{"compound": "cubic Rb2CaNiF6", "space_group": "Fm-3m, No. 225", "system": "neutral vacancy on the F sublattice (VF), supercell of 30 atoms", "method": "r2SCAN", "average outward displacement of the defect's nearest neighbors [Å]": -0.091, "greatest distance moved by any host atom [Å]": 0.156}
{"compound": "tetragonal Rb2PdF5", "space_group": "P4/mmm, No. 123", "system": "neutral vacancy on the F sublattice (VF) (6-fold site), supercell of 32 atoms", "method": "r2SCAN", "average outward displacement of the defect's nearest neighbors [Å]": -0.229, "greatest distance moved by any host atom [Å]": 0.229}
{"compound": "orthorhombic SnSi3CGe3", "space_group": "Pmm2, No. 25", "system": "neutral vacancy on the Ge sublattice (VGe) (next to 2 Si and 2 Sn), supercell of 32 atoms", "method": "r2SCAN", "average outward displacement of the defect's nearest neighbors [Å]": -0.455, "greatest distance moved by any host atom [Å]": 1.760}
{"compound": "hexagonal TiNbAlN", "space_group": "P-6m2, No. 187", "system": "neutral vacancy on the Al sublattice (VAl) (next to 6 Al and 6 Nb), supercell of 32 atoms", "method": "r2SCAN", "average outward displacement of the defect's nearest neighbors [Å]": -0.011, "greatest distance moved by any host atom [Å]": 0.055}
{"compound": "orthorhombic Nb2NiSi2", "space_group": "Immm, No. 71", "system": "neutral vacancy on the Nb sublattice (VNb), supercell of 35 atoms", "method": "r2SCAN", "average outward displacement of the defect's nearest neighbors [Å]": -0.010, "greatest distance moved by any host atom [Å]": 0.122}
{"compound": "tetragonal Nb3Mo9Al4", "space_group": "P-4m2, No. 115", "system": "neutral Mo on the Al site (MoAl) (next to 10 Mo and 2 Nb), supercell of 32 atoms", "method": "r2SCAN", "average outward displacement of the defect's nearest neighbors [Å]": 0.008, "greatest distance moved by any host atom [Å]": 0.036}
{"compound": "monoclinic MgMnBi2S4Br2", "space_group": "C2/m, No. 12", "system": "neutral vacancy on the Br sublattice (VBr), supercell of 30 atoms", "method": "r2SCAN", "remark": "not the ground state", "average outward displacement of the defect's nearest neighbors [Å]": 0.284, "greatest distance moved by any host atom [Å]": 0.287}
{"compound": "tetragonal Ti2TaNbC4", "space_group": "I4/mmm, No. 139", "system": "neutral vacancy on the Ti sublattice (VTi), supercell of 32 atoms", "method": "r2SCAN", "average outward displacement of the defect's nearest neighbors [Å]": 0.067, "greatest distance moved by any host atom [Å]": 0.072}
{"compound": "orthorhombic Cd3ZnSTe3", "space_group": "Amm2, No. 38", "system": "neutral Te on the S site (TeS), supercell of 32 atoms", "method": "r2SCAN", "average outward displacement of the defect's nearest neighbors [Å]": 0.225, "greatest distance moved by any host atom [Å]": 0.247}
{"compound": "HfV2Ga4", "space_group": "I4/mmm", "system": "neutral Ga vacancy, 28-atom cell", "method": "r2SCAN", "average outward displacement of the defect's nearest neighbors [Å]": -0.080, "greatest distance moved by any host atom [Å]": 0.196}
{"compound": "monoclinic Mg3Pb5S7Se", "space_group": "Cm, No. 8", "system": "neutral vacancy on the S sublattice (VS) (site 4 of 7), supercell of 48 atoms", "method": "r2SCAN", "average outward displacement of the defect's nearest neighbors [Å]": 0.302, "greatest distance moved by any host atom [Å]": 0.348}
{"compound": "Ga6AlAsSb6", "space_group": "R3m", "system": "neutral Al-on-Sb antisite (site 5 of 6), 42-atom cell", "method": "PBEsol", "average outward displacement of the defect's nearest neighbors [Å]": -0.129, "greatest distance moved by any host atom [Å]": 0.136}
{"compound": "Ag3Zn3Al2", "space_group": "C2/m", "system": "neutral Al-on-Ag antisite (14-fold site), 32-atom cell", "method": "r2SCAN", "average outward displacement of the defect's nearest neighbors [Å]": -0.017, "greatest distance moved by any host atom [Å]": 0.102}
{"compound": "tetragonal Y2Ir3CoGa4", "space_group": "P-4m2, No. 115", "system": "neutral vacancy on the Ga sublattice (VGa) (site 3 of 3), supercell of 30 atoms", "method": "r2SCAN", "average outward displacement of the defect's nearest neighbors [Å]": -0.467, "greatest distance moved by any host atom [Å]": 0.730}
{"compound": "VCo9Al2", "space_group": "P4/mmm", "system": "neutral Al vacancy, 48-atom cell", "method": "r2SCAN", "remark": "doubtful", "average outward displacement of the defect's nearest neighbors [Å]": -0.055, "greatest distance moved by any host atom [Å]": 0.059}
{"compound": "tetragonal Mn3Pd12Sb", "space_group": "P4/mmm, No. 123", "system": "neutral vacancy on the Mn sublattice (VMn) (site 1 of 2), supercell of 32 atoms", "method": "r2SCAN", "average outward displacement of the defect's nearest neighbors [Å]": -0.032, "greatest distance moved by any host atom [Å]": 0.082}
{"compound": "hexagonal VNiGa", "space_group": "P63/mmc, No. 194", "system": "neutral vanadium on the Ga site, supercell of 36 atoms", "method": "r2SCAN", "remark": "doubtful", "average outward displacement of the defect's nearest neighbors [Å]": 0.004, "greatest distance moved by any host atom [Å]": 0.462}
{"compound": "Y4Ir7Ge6", "space_group": "Im-3m", "system": "neutral Ge vacancy, 34-atom cell", "method": "r2SCAN", "average outward displacement of the defect's nearest neighbors [Å]": 0.051, "greatest distance moved by any host atom [Å]": 0.233}
{"compound": "tetragonal PtPb3Bi", "space_group": "P42/mnm, No. 136", "system": "neutral vacancy on the Pb sublattice (VPb) (4-fold site), supercell of 40 atoms", "method": "r2SCAN", "average outward displacement of the defect's nearest neighbors [Å]": 0.082, "greatest distance moved by any host atom [Å]": 0.343}
{"compound": "monoclinic Sc5AsTe5", "space_group": "C2/m, No. 12", "system": "neutral vacancy on the Te sublattice (VTe) (site 3 of 3), supercell of 33 atoms", "method": "r2SCAN", "average outward displacement of the defect's nearest neighbors [Å]": 0.053, "greatest distance moved by any host atom [Å]": 0.107}
{"compound": "tetragonal Fe5GaAl2", "space_group": "I4/mmm, No. 139", "system": "neutral Al on the Ga site (AlGa), supercell of 32 atoms", "method": "PBEsol", "average outward displacement of the defect's nearest neighbors [Å]": 0.008, "greatest distance moved by any host atom [Å]": 0.026}
{"compound": "tetragonal potassium tetrafluoropalladate(II) (K2PdF4)", "space_group": "P4/mmm, No. 123", "system": "neutral vacancy on the K sublattice (VK), supercell of 28 atoms", "method": "r2SCAN", "average outward displacement of the defect's nearest neighbors [Å]": 0.134, "greatest distance moved by any host atom [Å]": 0.227}
{"compound": "monoclinic Ga7P3Sb4", "space_group": "Cm, No. 8", "system": "neutral P on the Ga site (PGa) (site 4 of 7), supercell of 42 atoms", "method": "r2SCAN", "average outward displacement of the defect's nearest neighbors [Å]": 0.029, "greatest distance moved by any host atom [Å]": 0.182}
{"compound": "tetragonal Sr2MnGe2O7", "space_group": "P-421m, No. 113", "system": "neutral Ge on the Sr site (GeSr), supercell of 48 atoms", "method": "HSE06", "average outward displacement of the defect's nearest neighbors [Å]": 0.094, "greatest distance moved by any host atom [Å]": 0.343}
{"compound": "Sc4PtIn3", "space_group": "P4/mmm", "system": "neutral In-on-Pt antisite, 32-atom cell", "method": "r2SCAN", "average outward displacement of the defect's nearest neighbors [Å]": 0.121, "greatest distance moved by any host atom [Å]": 0.126}
{"compound": "trigonal Ag2Cu", "space_group": "P-3m1, No. 164", "system": "neutral Ag on the Cu site (AgCu) (12-fold site), supercell of 36 atoms", "method": "r2SCAN", "average outward displacement of the defect's nearest neighbors [Å]": 0.050, "greatest distance moved by any host atom [Å]": 0.139}
{"compound": "trigonal Ti2CoNi2Si4", "space_group": "P-3m1, No. 164", "system": "neutral Si on the Ni site (SiNi), supercell of 36 atoms", "method": "r2SCAN", "average outward displacement of the defect's nearest neighbors [Å]": 0.124, "greatest distance moved by any host atom [Å]": 0.281}
{"compound": "MoO3", "space_group": "Pnna", "system": "neutral O vacancy (next to 1 Mo), 32-atom cell", "method": "r2SCAN", "average outward displacement of the defect's nearest neighbors [Å]": 0.400, "greatest distance moved by any host atom [Å]": 0.740}
{"compound": "monoclinic Hg3S2Se", "space_group": "Cm, No. 8", "system": "neutral vacancy on the Hg sublattice (VHg) (next to 3 S and 1 Se), supercell of 36 atoms", "method": "r2SCAN", "average outward displacement of the defect's nearest neighbors [Å]": -0.176, "greatest distance moved by any host atom [Å]": 0.261}
{"compound": "monoclinic In4AsSb3", "space_group": "Pm, No. 6", "system": "neutral vacancy on the Sb sublattice (VSb) (site 3 of 3), supercell of 32 atoms", "method": "r2SCAN", "average outward displacement of the defect's nearest neighbors [Å]": -0.260, "greatest distance moved by any host atom [Å]": 0.917}
{"compound": "tetragonal Sr4ZnIn", "space_group": "P4/mmm, No. 123", "system": "neutral vacancy on the Sr sublattice (VSr) (4-fold site), supercell of 24 atoms", "method": "r2SCAN", "average outward displacement of the defect's nearest neighbors [Å]": -0.543, "greatest distance moved by any host atom [Å]": 0.559}
{"compound": "tetragonal Sr2Mg3GaSn4", "space_group": "P-4m2, No. 115", "system": "neutral Ga on the Sn site (GaSn) (site 2 of 3), supercell of 30 atoms", "method": "r2SCAN", "average outward displacement of the defect's nearest neighbors [Å]": -0.127, "greatest distance moved by any host atom [Å]": 0.141}